Calculated properties

[HSE06 on r²SCAN geometries] cubic Si (Fd-3m, no. 227), Te substituting for Si at the Lomer dislocation, Burgers vector 1/2⟨110⟩, line along ⟨110⟩, glide plane (001), core structure: 5/7 ring, one defect per 15.4 Å of line (remark: the same calculation in r2SCAN missed its lab check; the crystal between the cell's cores is strongly sheared): defect–dislocation binding energy at midgap E_F, q = +1 at the core and q = +2 in the bulk, positive for attraction = 0.88 eV, binding energy to the dislocation in charge state +1 (positive = attractive) = 1.07 eV, binding energy to the dislocation in charge state 0 (positive = attractive) = 1.45 eV